pristine (100) surface of TiN, bis(ethylcyclopentadienyl)ruthenium adsorbed on a full inhibitor layer of acetylacetone (enol) (bound by Hacac → C5H7O2* + ½ H2; 3.4 per nm²), 1.78 nm² cell; r2SCAN+rVV10 (remark: not checked against measurements; its electronic state is in doubt); molecular ΔE_ads (negative for binding): -0.61 eV
a-HfO2 slab with 6.7 surface OH per nm², dimethylbis(methylcyclopentadienyl)hafnium adsorbed on a full inhibitor layer of (dimethylamino)trimethylsilane (bound by SiMe3(NMe2) + H* → SiC3H9* + C2H7N; 2.5 per nm²), 1.19 nm² cell; r2SCAN+rVV10 (remark: not checked against measurements; one patch of a glass that a learned potential made); molecular ΔE_ads (negative for binding): -0.75 eV
pristine Cu(111), tricarbonyl(2,3-dimethylbutadiene)ruthenium adsorbed on a full inhibitor layer of acetic acid (bound by AcOH → C2H3O2* + ½ H2; 6.7 per nm²), less one molecule per cell,, 1.48 nm² cell; optB88-vdW//r2SCAN+rVV10 (remark: not checked against measurements; the inhibitors move aside, over an unknown barrier); molecular ΔE_ads (negative for binding): -0.79 eV
a-SiO2 slab with 4.1 surface OH per nm², 1,2-ethanedithiol adsorbed, 1.45 nm² cell; r2SCAN+rVV10 (remark: not checked against measurements; one patch of a glass that a learned potential made; the slab has a lower form); molecular ΔE_ads (negative for binding): -0.89 eV
bare W(110), tetrakis(dimethylamido)hafnium adsorbed on a full inhibitor layer of diethyl sulfide (bound by Et2S → C2H5S* + C2H5*; 2.7 per nm²), 1.48 nm² cell; optB88-vdW//r2SCAN+rVV10 (remark: not checked against measurements); molecular ΔE_ads (negative for binding): -0.94 eV
a-Al2O3 slab with 7.2 surface OH per nm², tris(dimethylamino)(methyl)silane adsorbed, 1.11 nm² cell; optB88-vdW//r2SCAN+rVV10 (remark: not checked against measurements; one patch of a glass that a learned potential made; the slab has a lower form); molecular ΔE_ads (negative for binding): -1.29 eV
amorphous Si3N4, surface groups: 4.3 NH2/nm² + 4.3 NH/nm², (1-ethyl-1,4-cyclohexadiene)(ethylbenzene)ruthenium adsorbed on a full inhibitor layer of acetylacetone (enol) (bound by Hacac + NH2* → C5H7O2* + NH3; 3.4 per nm²), 1.16 nm² cell; optB88-vdW//r2SCAN+rVV10 (remark: not checked against measurements; crowded by its periodic images; one patch of a glass that a learned potential made; the slab has a lower form); molecular ΔE_ads (negative for binding): -1.21 eV
amorphous InGaZnO4 with 6.9 OH per nm², MoO2Cl2 adsorbed, 1.16 nm² cell; r2SCAN+rVV10 (remark: not checked against measurements; one patch of a glass that a learned potential made; the adsorbed molecule has a nearly broken bond; the slab has a lower form); molecular ΔE_ads (negative for binding): -2.09 eV